Relaxed structures from a DFT study of Ga on Si's site near the interface of Si3N4 on the polar faces of GaN

They can include metastable forms and reference structures, such as a clean host or a free molecule. Learned potentials proposed many of the starting structures, and made any amorphous part.

A periodic cell (Ga75H21N146Si50), relaxed in r2SCAN:
292
Lattice="11.4786 0 0 -0.4415 11.4701 0 -0.2932 -0.2245 23.9293" pbc="T T T"
N 10.157 1.25 0.461
N 0.048 6.604 0.543
N 9.188 4.401 0.703
N 6.112 4.953 0.747
N 6.99 1.947 0.774
N 3.859 2.679 0.819
N 10.531 9.637 0.787
N 4.178 11.106 0.836
N 1.645 0.455 0.933
N 0.776 3.561 0.858
N 3.053 5.759 0.87
N 8.294 7.352 0.89
N 5.232 8.075 0.929
N 2.136 8.844 0.892
N 7.386 10.396 0.853
Ga 6.45 0.229 1.333
Ga 8.717 2.489 1.264
Ga 10.137 7.837 1.327
Ga 9.191 10.956 1.275
Ga 0.378 1.693 1.414
Ga 5.689 3.141 1.409
Ga 10.964 4.871 1.432
Ga 7.828 5.556 1.448
Ga 4.742 6.271 1.401
Ga 1.794 7.031 1.374
Ga 0.834 10.181 1.4
Ga 3.337 0.904 1.522
Ga 2.607 4.064 1.459
Ga 6.968 8.634 1.505
Ga 3.882 9.336 1.539
N 6.511 0.186 3.341
N 8.775 2.507 3.27
N 10.957 4.833 3.349
N 10.093 7.843 3.293
N 9.19 10.94 3.265
N 0.327 1.755 3.379
N 5.642 3.255 3.366
N 2.565 3.998 3.409
N 7.861 5.551 3.366
N 4.807 6.312 3.383
N 1.682 7.083 3.367
N 6.996 8.619 3.424
N 0.792 10.127 3.39
N 3.45 0.961 3.461
N 3.891 9.362 3.46
Ga 6.991 1.973 3.933
Ga 1.656 0.452 4.004
Ga 10.063 1.232 3.99
Ga 3.891 2.74 4.046
Ga 0.796 3.518 4.011
Ga 9.196 4.269 3.976
Ga 6.09 5.027 4.011
Ga 3.017 5.806 3.98
Ga -0.064 6.606 4.014
Ga 8.336 7.343 3.992
Ga 5.224 8.084 4.043
Ga 2.1 8.863 4.031
Ga 10.505 9.65 3.96
Ga 7.428 10.432 3.974
Ga 4.335 11.16 4.052
N 6.992 1.986 5.917
N 9.2 4.28 5.93
N 8.329 7.351 5.941
N 10.507 9.654 5.931
N 7.437 10.421 5.94
N 1.669 0.464 5.98
N 10.074 1.226 5.958
N 3.891 2.753 5.995
N 0.797 3.52 5.967
N 6.105 5.035 5.957
N 3.01 5.811 5.952
N -0.083 6.591 5.965
N 5.219 8.1 5.986
N 2.111 8.882 5.985
N 4.333 11.168 6.004
Ga 6.547 0.212 6.591
Ga 3.432 0.97 6.619
Ga 0.362 1.738 6.623
Ga 8.744 2.497 6.575
Ga 5.667 3.247 6.586
Ga 2.565 4.034 6.603
Ga 10.963 4.798 6.588
Ga 7.872 5.563 6.551
Ga 4.775 6.307 6.589
Ga 1.697 7.092 6.59
Ga 10.085 7.886 6.592
Ga 6.993 8.633 6.562
Ga 3.883 9.376 6.6
Ga 0.788 10.156 6.62
Ga 9.195 10.915 6.601
N 8.745 2.508 8.535
N 5.66 3.247 8.542
N 10.977 4.804 8.544
N 7.869 5.582 8.493
N 4.779 6.303 8.542
N 1.702 7.102 8.537
N 10.094 7.917 8.549
N 6.988 8.639 8.512
N 3.879 9.369 8.549
N 6.538 0.204 8.559
N 3.434 0.976 8.583
N 0.375 1.737 8.603
N 2.564 4.031 8.563
N 0.802 10.161 8.601
N 9.202 10.919 8.568
Ga 9.189 4.314 9.119
Ga 6.12 5.032 9.142
Ga -0.069 6.616 9.135
Ga 8.322 7.368 9.118
Ga 5.225 8.1 9.128
Ga 10.072 1.237 9.188
Ga 6.982 1.986 9.184
Ga 3.888 2.763 9.202
Ga 0.817 3.526 9.232
Ga 3.001 5.817 9.185
Ga 2.122 8.872 9.219
Ga 7.433 10.406 9.18
Ga 4.309 11.151 9.168
Ga 1.696 0.454 9.284
Ga 10.532 9.69 9.281
N 9.18 4.359 11.047
N 8.332 7.395 11.04
N 10.052 1.255 11.133
N 6.132 5.007 11.096
N 2.995 5.824 11.129
N -0.074 6.655 11.059
N 5.24 8.078 11.07
N 4.272 11.109 11.114
N 6.981 1.969 11.159
N 3.888 2.775 11.164
N 0.81 3.541 11.232
N 2.135 8.851 11.185
N 7.424 10.406 11.151
N 1.718 0.445 11.289
N 10.546 9.757 11.326
Ga 10.945 4.884 11.639
Ga 6.475 0.158 11.716
Ga 8.762 2.581 11.686
Ga 7.857 5.642 11.715
Ga 4.789 6.284 11.673
Ga 10.077 7.914 11.74
Ga 6.99 8.607 11.707
Ga 3.499 0.987 11.835
Ga 0.337 1.727 11.85
Ga 5.664 3.242 11.758
Ga 1.666 7.066 11.809
Ga 3.92 9.298 11.753
Ga 2.586 4.073 11.889
Ga 9.117 11.011 11.86
Ga 0.919 10.116 12.022
H 0.184 1.526 13.386
N 6.089 -0.051 13.549
H 3.906 1.179 13.452
N 8.935 2.969 13.539
N 10.775 5.215 13.572
N 8.061 5.799 13.641
N 5.006 6.154 13.564
N 9.979 7.837 13.647
N 6.977 8.327 13.612
N 1.392 7.13 13.732
N 5.566 3.174 13.836
N 2.932 4.302 13.757
N 4.039 8.699 13.758
N 8.999 -0.007 13.942
H -0.033 4.546 13.984
N 1.554 9.812 13.991
H 6.536 3.415 14.071
Si 9.135 4.591 14.074
H 4.231 9.642 14.13
Si 8.38 7.441 14.168
Si 5.485 7.648 14.198
Si 4.533 4.702 14.287
Si -0.227 6.843 14.251
H 0.433 2.66 14.406
Si 5.531 1.32 14.502
Si 2.367 8.327 14.504
H 9.303 10.97 14.48
Si 6.933 11.18 14.644
Si 8.811 1.719 14.682
N 0.545 3.395 15.112
N 7.219 1.394 15.234
Si 2.169 3.905 15.223
Si 0.877 10.576 15.291
N 1.483 0.794 15.51
N 9.207 4.335 15.738
N 10.651 10.624 15.705
N 3.373 2.739 15.789
N 4.631 0.481 15.898
N 10.072 1.828 15.883
N 5.681 7.688 15.915
N 8.443 7.877 15.893
N 4.67 4.904 16.002
N -0.376 6.78 16.001
N 6.579 10.24 16.022
Si 10.606 3.442 16.139
Si 2.999 1.183 16.233
N 2.759 7.996 16.194
Si -0.15 0.788 16.283
H 9.065 5.115 16.366
N 1.963 5.202 16.395
Si 7.013 8.626 16.485
H 6.633 2.252 16.77
Si 4.599 3.4 16.821
Si 9.817 7.577 16.881
Si 4.336 7.921 16.896
N 1.263 10.009 16.949
Si 5.165 10.876 16.935
Si 0.525 5.723 17.126
Si 3.454 5.384 17.193
Si -0.387 10.195 17.329
N 5.952 2.625 17.453
N 4.193 9.565 17.494
N 11.094 4.137 17.594
Si 2.474 9.145 17.7
N 2.598 1.321 17.873
H 6.88 6.078 17.889
N 10.233 8.928 17.934
N -0.239 0.297 18.028
N 9.48 6.389 18.049
N 4.086 6.67 18.105
N 3.626 3.949 18.154
N 7.011 8.826 18.225
N 6.583 0.176 18.331
H 2.151 0.559 18.362
N 0.696 6.703 18.545
Si 8.036 5.996 18.802
Si 6.017 1.729 18.911
Si 2.877 2.634 18.896
Si 10.127 3.826 19.047
Si 7.15 10.399 18.979
N 9.648 2.17 19.198
Si 10.693 6.391 19.322
N 8.475 4.468 19.399
N 2.081 8.809 19.424
Si 10.408 0.663 19.507
Si 10.159 9.194 19.636
H 8.751 2.205 19.681
N 8.878 10.62 19.737
N 4.325 1.98 19.77
Si 4.328 6.205 19.82
Si 6.565 8.072 19.787
N -0.391 4.87 20.045
Si 1.651 7.233 19.975
N 1.672 2.991 20.071
N 4.138 10.612 20.126
N 5.489 4.831 20.16
N 10.054 7.643 20.246
N 6.651 2.536 20.297
N 2.636 5.818 20.273
N 7.621 6.852 20.278
N 4.989 7.766 20.33
N 2.209 0.329 20.401
Si 7.197 4.169 20.476
N 6.675 9.711 20.518
N -0.074 9.917 20.519
Si 1.295 4.608 20.635
Si 3.904 0.494 20.706
Si 5.057 3.238 20.735
Si 1.686 10.054 20.752
Si 4.903 9.457 21.035
Si 1.252 1.539 21.086
H -0.445 10.639 21.139
N 11.071 0.947 21.18
Si 8.909 7.306 21.442
Si 8.096 10.18 21.449
N 0.761 7.288 21.569
H 0.299 8.196 21.601
N 8.538 0.318 22.098
N 7.39 4.343 22.208
N 8.665 8.81 22.184
N 4.552 3.488 22.338
N 0.878 4.78 22.331
N 2.222 9.854 22.323
N 4.119 0.817 22.383
N 9.636 5.967 22.351
N 10.176 3.056 22.543
H 5.385 6.035 22.529
Si 9.912 1.313 22.561
N 1.704 2.219 22.597
H 7.713 0.554 22.657
Si -0.068 6.183 22.666
N 4.989 9.65 22.668
Si 9.007 4.385 22.874
Si 5.763 4.672 22.937
Si 3.465 2.253 23.033
Si 3.621 10.594 23.002
Si 0.45 3.326 23.069
H 10.201 9.382 23.693
H 7.95 7.211 23.806
H 4.926 8.085 23.846
H 1.909 8.762 23.782
H 6.892 10.036 23.785

A periodic cell (Ga151H42N292Si99, charge +1), relaxed in HSE06:
584
Lattice="11.0371 11.4701 0 -11.9201 11.4701 0 -0.2932 -0.2245 23.9293" pbc="T T T"
H -4.246 10.304 0.022
H 7.215 10.309 0.05
N -1.737 12.688 0.44
N 0.038 6.622 0.539
N 9.728 12.696 0.476
N -0.391 18.08 0.535
N -2.295 4.404 0.698
N -2.715 15.856 0.684
N 0.766 3.561 0.843
N 2.177 8.852 0.838
N -0.932 9.626 0.791
N -7.16 11.083 0.782
N 4.305 11.105 0.763
N -4.914 13.43 0.82
N 6.57 13.425 0.808
N -8.066 14.18 0.848
N 3.43 14.151 0.803
N 0.349 15.016 0.824
N -5.772 16.444 0.765
N 5.675 16.439 0.763
N 1.733 20.32 0.842
N -1.372 21.098 0.8
N 3.066 5.771 0.884
N -3.172 7.351 0.926
N -6.208 8.074 0.905
N 5.277 8.075 0.906
N -10.225 11.898 0.867
N 1.255 11.89 0.855
N 2.627 17.235 0.877
N -3.601 18.816 0.936
N -4.053 10.399 1.007
N 7.423 10.397 1.033
Ga -2.239 10.963 1.317
Ga 9.24 10.96 1.336
Ga -3.169 13.96 1.255
Ga 8.312 13.963 1.272
Ga 0.416 1.676 1.378
Ga -0.519 4.87 1.423
Ga 4.765 6.255 1.418
Ga 1.79 7.023 1.371
Ga -1.339 7.831 1.353
Ga 0.847 10.173 1.4
Ga -0.027 13.138 1.366
Ga -6.215 14.639 1.417
Ga 5.265 14.625 1.416
Ga -0.946 16.328 1.409
Ga 4.311 17.733 1.433
Ga 1.351 18.49 1.369
Ga -1.773 19.299 1.352
Ga 0.406 21.647 1.399
Ga 2.592 4.078 1.47
Ga -3.636 5.558 1.46
Ga -7.556 9.336 1.499
Ga 3.929 9.339 1.488
Ga -5.379 11.738 1.458
Ga 6.099 11.738 1.471
Ga -8.534 12.367 1.459
Ga 2.936 12.361 1.468
Ga 2.165 15.536 1.451
Ga -4.055 17.021 1.455
Ga -4.473 8.614 1.563
Ga 7.013 8.602 1.574
N -0.509 4.83 3.342
N -1.37 7.842 3.313
N -2.254 10.935 3.297
N 9.223 10.933 3.313
N -0.08 13.206 3.339
N -3.114 13.97 3.272
N 8.358 13.971 3.281
N -0.941 16.294 3.331
N -1.806 19.31 3.316
N 0.358 1.739 3.35
N 2.573 3.998 3.412
N -3.605 5.545 3.379
N 4.822 6.314 3.388
N 1.695 7.087 3.355
N -7.566 9.362 3.416
N 3.915 9.366 3.408
N 0.819 10.119 3.369
N -5.382 11.663 3.407
N 6.094 11.664 3.415
N -8.44 12.415 3.409
N 3.038 12.414 3.41
N -6.26 14.729 3.375
N 5.217 14.724 3.37
N 2.14 15.46 3.396
N -4.035 17.014 3.378
N 4.378 17.784 3.394
N 1.256 18.554 3.353
N 0.376 21.589 3.371
N -4.472 8.611 3.465
N 7.009 8.608 3.476
Ga 0.807 3.507 4.004
Ga -2.265 4.266 3.986
Ga 3.03 5.803 3.982
Ga -0.049 6.598 4.019
Ga -3.125 7.332 4.017
Ga 2.128 8.858 4.024
Ga -0.946 9.643 3.978
Ga -4.018 10.426 4.009
Ga 7.46 10.422 4.019
Ga -10.233 11.918 3.992
Ga 1.244 11.917 3.993
Ga -1.824 12.703 3.994
Ga 9.654 12.702 4.004
Ga -4.901 13.465 3.96
Ga 6.576 13.463 3.972
Ga -8.014 14.202 4.031
Ga 3.465 14.199 4.035
Ga 0.37 14.974 3.995
Ga -2.7 15.734 3.98
Ga -5.809 16.498 4.022
Ga 5.663 16.495 4.025
Ga 2.584 17.269 3.98
Ga -0.488 18.065 4.016
Ga -3.561 18.798 4.021
Ga 1.683 20.328 4.024
Ga -1.385 21.11 3.985
Ga -6.246 8.084 4.061
Ga 5.233 8.08 4.061
Ga -7.131 11.156 4.06
Ga 4.347 11.153 4.066
N -2.266 4.272 5.937
N 3.022 5.804 5.948
N -0.95 9.647 5.937
N -4.91 13.458 5.932
N 6.565 13.455 5.94
N -2.703 15.745 5.933
N 2.578 17.273 5.946
N -1.393 21.115 5.944
N -1.388 1.221 5.966
N 0.808 3.509 5.958
N -0.067 6.581 5.964
N -3.136 7.342 5.956
N -6.252 8.096 5.993
N 5.226 8.096 5.995
N -9.35 8.874 5.971
N 2.132 8.875 5.973
N -4.023 10.415 5.959
N 7.453 10.413 5.97
N -7.135 11.16 6.002
N 4.343 11.158 6.008
N -10.233 11.926 5.965
N 1.248 11.927 5.965
N -1.825 12.694 5.957
N -8.017 14.212 5.98
N 3.462 14.21 5.984
N 0.369 14.98 5.952
N -5.803 16.503 5.964
N 5.673 16.499 5.965
N -0.509 18.051 5.962
N -3.576 18.813 5.962
Ga 0.379 1.73 6.628
Ga -2.717 2.49 6.594
Ga 2.577 4.022 6.598
Ga -0.501 4.787 6.592
Ga -3.594 5.552 6.563
Ga 4.784 6.298 6.6
Ga 1.712 7.083 6.591
Ga -1.377 7.877 6.599
Ga -4.474 8.626 6.574
Ga 7.004 8.622 6.582
Ga -7.587 9.373 6.611
Ga 3.895 9.369 6.619
Ga -10.671 10.15 6.623
Ga 0.808 10.151 6.62
Ga -2.262 10.912 6.61
Ga 9.215 10.909 6.619
Ga -5.36 11.68 6.597
Ga 6.118 11.676 6.608
Ga -8.475 12.436 6.622
Ga 3.005 12.433 6.629
Ga -0.061 13.202 6.623
Ga -3.156 13.964 6.585
Ga -6.246 14.714 6.592
Ga 5.233 14.711 6.598
Ga 2.134 15.493 6.598
Ga -0.941 16.259 6.59
Ga -4.035 17.022 6.567
Ga 4.34 17.77 6.595
Ga 1.268 18.556 6.591
Ga -1.818 19.345 6.606
N -2.729 2.494 8.549
N -0.495 4.789 8.543
N -3.602 5.567 8.499
N -6.695 6.294 8.542
N 4.783 6.29 8.548
N 1.711 7.089 8.533
N -1.375 7.908 8.548
N -4.484 8.632 8.516
N 6.991 8.629 8.528
N -7.595 9.363 8.549
N -3.164 13.974 8.539
N -6.257 14.711 8.544
N -0.935 16.267 8.543
N -4.045 17.04 8.505
N 1.266 18.565 8.533
N 0.381 1.727 8.602
N 2.571 4.019 8.556
N 3.889 9.36 8.561
N -10.669 10.151 8.595
N 0.812 10.155 8.594
N -2.267 10.915 8.57
N 9.208 10.909 8.581
N -5.376 11.67 8.559
N 6.102 11.664 8.571
N -8.48 12.44 8.577
N 3.004 12.437 8.589
N -0.054 13.201 8.599
N 5.223 14.706 8.55
N 2.13 15.493 8.557
N -1.819 19.376 8.557
Ga -2.281 4.3 9.129
Ga -5.354 5.022 9.146
Ga -0.062 6.6 9.131
Ga -3.149 7.358 9.115
Ga -6.249 8.093 9.128
Ga 5.23 8.081 9.145
Ga -2.722 15.778 9.131
Ga -0.503 18.077 9.143
Ga -3.593 18.827 9.129
Ga -1.399 1.227 9.202
Ga 0.828 3.515 9.239
Ga 3.008 5.799 9.194
Ga -9.351 8.864 9.223
Ga 2.126 8.859 9.214
Ga -4.04 10.403 9.183
Ga 7.437 10.397 9.196
Ga -7.164 11.147 9.172
Ga 4.32 11.141 9.187
Ga -1.839 12.705 9.193
Ga 6.544 13.444 9.203
Ga -4.931 13.454 9.186
Ga -8.028 14.223 9.213
Ga 3.45 14.227 9.21
Ga 0.382 14.992 9.235
Ga -5.796 16.489 9.158
Ga 2.563 17.28 9.186
Ga -0.939 9.682 9.279
Ga -10.218 11.914 9.284
Ga 1.261 11.917 9.284
Ga -1.379 21.149 9.287
N -0.076 6.632 11.05
N -3.143 7.381 11.03
N -3.59 18.856 11.047
N -1.429 1.239 11.148
N -2.295 4.336 11.054
N -5.345 4.993 11.094
N 2.995 5.801 11.139
N 5.237 8.046 11.084
N -6.238 8.067 11.063
N -7.205 11.101 11.108
N 4.282 11.092 11.136
N -1.863 12.725 11.134
N -2.734 15.824 11.057
N -5.785 16.457 11.111
N 2.552 17.289 11.129
N -0.514 18.116 11.066
N 0.818 3.528 11.235
N -9.343 8.841 11.184
N 2.13 8.834 11.17
N -4.054 10.403 11.152
N 7.421 10.394 11.171
N -4.933 13.438 11.155
N 6.534 13.421 11.178
N -8.032 14.231 11.168
N 3.444 14.238 11.173
N 0.371 15.011 11.23
N -0.933 9.749 11.314
N -10.209 11.901 11.266
N 1.28 11.908 11.286
N -1.374 21.214 11.326
Ga -0.531 4.864 11.645
Ga -2.719 2.562 11.704
Ga -3.617 5.628 11.707
Ga 4.785 6.246 11.702
Ga -6.688 6.275 11.665
Ga -1.397 7.899 11.723
Ga -4.485 8.596 11.693
Ga 6.986 8.59 11.718
Ga -7.556 9.293 11.742
Ga 3.912 9.271 11.743
Ga -5.45 11.634 11.712
Ga -3.156 14.047 11.698
Ga -0.975 16.351 11.656
Ga -4.062 17.104 11.727
Ga -1.845 19.373 11.747
Ga 0.345 1.713 11.848
Ga 1.659 7.048 11.796
Ga 6.038 11.611 11.763
Ga 3.06 12.445 11.827
Ga -0.1 13.198 11.845
Ga -6.262 14.69 11.772
Ga 5.221 14.705 11.766
Ga 1.221 18.533 11.821
Ga 2.593 4.052 11.918
Ga -2.36 11.011 11.856
Ga 9.119 10.993 11.861
Ga -8.435 12.439 11.856
Ga 2.141 15.543 11.893
Ga -10.559 10.112 12.015
Ga 0.916 10.101 12.001
H 0.199 1.514 13.391
H -8.164 12.592 13.446
H -0.249 13.021 13.388
N -5.826 11.478 13.545
H 3.481 12.658 13.467
N -2.56 2.948 13.555
N -0.703 5.186 13.578
N -3.414 5.777 13.625
N -6.477 6.142 13.552
N 4.997 6.092 13.6
N -1.495 7.809 13.62
N -4.5 8.294 13.585
N 6.951 8.315 13.619
N 5.643 11.416 13.605
N -3 14.448 13.551
N -1.149 16.693 13.59
N -3.859 17.276 13.649
N -1.954 19.312 13.649
N 1.374 7.115 13.712
N -7.439 8.701 13.74
N 4.018 8.665 13.729
N 0.934 18.615 13.747
N 2.931 4.265 13.799
N 5.103 14.64 13.848
N 2.468 15.794 13.767
N 1.545 9.803 13.95
N -2.911 11.49 13.925
N -6.361 14.6 13.866
H -0.039 4.521 14.002
N -9.94 9.824 13.976
N 8.514 11.466 14.025
H -0.483 16.031 14.01
Si -2.346 4.572 14.072
Si -3.091 7.417 14.138
H -7.238 9.638 14.121
H 4.223 9.6 14.106
H -5.393 14.851 14.091
H 6.069 14.88 14.09
Si -2.79 16.069 14.086
Si -0.237 6.819 14.245
Si -5.996 7.637 14.175
Si 5.462 7.61 14.177
Si -3.55 18.92 14.18
Si 4.073 16.175 14.286
Si -0.689 18.33 14.274
H -0.005 14.157 14.438
Si -7.387 16.108 14.356
H 0.417 2.646 14.45
Si 2.348 8.31 14.464
H -2.173 10.996 14.472
Si 5.051 12.796 14.511
Si 1.922 19.822 14.483
H 9.275 10.984 14.551
Si -4.53 11.19 14.614
Si -6.339 12.804 14.571
Si 6.898 11.207 14.745
Si -3.107 13.205 14.703
Si 8.351 13.192 14.724
N 0.101 14.886 15.147
N 0.528 3.382 15.152
Si 0.868 10.588 15.235
Si 1.713 15.426 15.245
Si 2.156 3.883 15.265
Si -10.611 10.595 15.278
N -4.681 12.852 15.277
N 6.741 12.893 15.292
N -10.417 12.272 15.524
N 1.045 12.275 15.472
N -2.293 4.332 15.739
N -0.835 10.655 15.656
N -1.272 22.125 15.713
N -3.013 7.859 15.846
N -8.564 14.196 15.846
N 2.915 14.238 15.787
N -2.725 15.813 15.75
N -1.416 1.834 15.918
N -5.791 7.662 15.889
N 5.638 7.699 15.876
N -4.887 10.183 15.924
N -7.269 11.93 15.899
N 4.126 11.949 15.895
N -1.838 13.322 15.896
N -3.496 19.383 15.889
N -0.392 6.772 15.995
N 4.201 16.393 16.003
N -0.863 18.276 16.025
N -7.235 16.289 16.088
Si -0.894 3.452 16.164
N -8.684 8.048 16.172
N 2.742 7.966 16.151
N 6.53 10.306 16.189
Si 2.528 12.684 16.222
Si -1.318 14.942 16.163
Si -0.12 0.818 16.294
H -2.441 5.124 16.348
Si -0.569 12.281 16.251
Si -8.908 12.635 16.284
N 1.927 5.215 16.401
Si -4.442 8.595 16.426
H -2.878 16.596 16.369
N 1.486 16.723 16.428
Si 6.964 8.592 16.506
H 6.144 13.668 16.774
Si 4.13 14.892 16.817
Si -1.662 7.59 16.869
Si -7.106 7.947 16.885
Si 4.322 7.88 16.893
N -10.215 10.024 16.918
N 1.251 10.006 16.866
Si -6.205 10.873 16.913
Si -2.145 19.08 16.926
Si 4.99 10.844 16.969
Si -7.394 14.794 16.981
Si 0.478 5.728 17.142
H -5.509 13.516 17.063
Si 3.418 5.361 17.201
Si 2.992 16.892 17.192
Si 0.022 17.234 17.158
Si -0.392 10.206 17.272
Si -0.828 21.691 17.336
N 4.11 9.507 17.507
N -7.237 9.586 17.517
N 5.462 14.065 17.455
N -0.43 4.186 17.61
Si 2.41 9.066 17.57
Si -8.974 9.172 17.604
N -0.853 15.676 17.61
N -6.235 13.814 17.719
H -4.641 6.061 17.813
N -1.18 8.917 17.921
N -9.318 12.8 17.935
N 2.132 12.826 17.87
H -5.096 17.432 17.863
N -0.151 0.355 18.023
N -0.574 11.793 17.976
N -1.646 20.406 17.974
N -2.047 6.446 18.063
N 4.032 6.664 18.103
N -4.383 8.768 18.146
N 3.167 15.456 18.149
N -2.509 17.896 18.106
N 3.63 18.182 18.092
N 3.491 3.979 18.206
N 6.944 8.6 18.182
N -5.067 11.587 18.171
H 1.505 12.132 18.25
H -9.866 12.06 18.343
N 0.614 6.737 18.563
N 0.161 18.229 18.587
N 5.465 11.543 18.728
H -3.139 13.6 18.656
Si -3.511 6.029 18.757
Si -3.972 17.431 18.811
Si -4.093 10.365 18.87
Ga 7.323 10.383 18.894
Si 2.362 14.166 18.871
Si 5.379 13.326 18.978
Si -9.237 14.17 18.951
Si -1.41 3.883 19.052
N -2.24 13.666 19.124
Si -1.842 15.349 19.053
N -1.839 2.213 19.206
Si -6.011 12.74 19.152
N -9.353 8.845 19.342
N 2.084 8.797 19.321
N -3.081 4.498 19.369
Si -0.892 6.506 19.361
Si -1.523 12.15 19.411
N -3.528 15.869 19.353
Si -1.335 17.963 19.394
Si -1.078 0.687 19.477
N -2.474 10.673 19.488
Si -1.352 9.294 19.623
N 9.05 10.697 19.625
Si -4.961 8.134 19.711
H 8.292 13.693 19.666
Si -1.8 20.771 19.691
Si 4.267 6.197 19.821
Si 6.509 8.018 19.751
N 4.579 10.999 19.791
N 3.76 13.573 19.822
Si 3.831 17.8 19.814
Si 1.604 7.221 19.936
Si 1.16 18.743 19.931
N 1.317 2.999 19.986
N -6.925 11.387 19.956
N 1.138 14.501 20.027
N -0.522 4.977 20.063
N -8.074 13.737 20.114
N -0.911 16.404 20.063
N -3.973 6.848 20.236
N -6.48 16.326 20.168
N 4.972 16.428 20.189
N 2.144 17.344 20.245
N 2.554 5.81 20.27
N -1.565 7.771 20.305
N 4.891 7.789 20.329
N -6.567 7.944 20.265
N -4.808 9.755 20.314
N 6.083 14.126 20.31
N -4.391 18.248 20.29
N -2.006 19.223 20.339
N 6.648 9.58 20.439
N 1.8 11.791 20.422
N -5.491 13.92 20.37
Si -4.784 15.491 20.444
Si -4.35 4.278 20.472
Si 1.741 10.05 20.514
N -9.762 11.776 20.521
Si 1.133 4.626 20.616
N 0.003 9.901 20.563
Si -9.735 10.052 20.599
Si 0.777 16.129 20.612
N -0.433 21.329 20.642
Si 3.487 11.998 20.69
Si 4.516 14.856 20.749
Si -6.671 9.751 20.805
Si -8.128 12.184 20.809
Si -6.995 14.797 20.768
Si 4.852 9.522 20.877
Si 0.785 13.041 21.035
Si 1.155 1.583 21.089
H -0.352 10.709 21.086
N -0.851 12.416 21.104
N -0.452 0.914 21.209
H -0.79 22.14 21.162
N 0.712 7.347 21.549
Si -2.762 7.367 21.465
H 0.175 8.211 21.498
Si -3.194 18.788 21.494
H -0.264 19.665 21.522
N 3.194 9.941 21.604
N 0.28 18.802 21.551
N -8.306 9.879 21.68
Si -4.185 10.089 21.913
Si 7.312 9.998 21.966
N -3.496 11.739 22.131
N -4.133 4.394 22.209
N 7.949 11.684 22.212
N -4.53 15.738 22.181
N 0.772 4.81 22.323
N -3.256 8.732 22.315
N 3.755 12.404 22.349
N 0.395 16.263 22.317
N -1.92 6.018 22.356
N 8.258 8.662 22.401
N -5.914 10.154 22.4
H -4.299 12.302 22.428
N -7.377 15.082 22.42
N 4.05 15.076 22.361
N -2.327 17.438 22.353
Si -1.653 1.223 22.548
N -1.37 3.018 22.542
N 5.551 10.059 22.472
N -7.827 12.4 22.482
Si -2.064 12.714 22.503
N 1.278 13.707 22.545
N -1.757 14.477 22.521
N 1.699 2.301 22.56
H -6.099 6.111 22.577
H 5.524 6.092 22.554
Si -0.156 6.219 22.645
Si -0.57 17.663 22.643
H 7.172 12.18 22.661
Si -2.923 15.832 22.84
Si -2.504 4.398 22.861
Si -6.108 16.169 22.944
Si -7.399 10.823 22.964
Si 4.108 10.829 22.951
Si 3.017 13.811 23.018
Si -0.02 14.787 23.033
Si 5.308 16.206 22.955
Si 0.383 3.338 23.053
Si -8.473 13.867 23.058
H 1.923 8.623 23.748
H -1.293 9.385 23.702
H -1.748 20.852 23.711
H -3.513 7.284 23.847
H -6.467 7.9 23.817
H 5.038 7.907 23.819
H 1.496 20.101 23.751
H -3.942 18.785 23.858
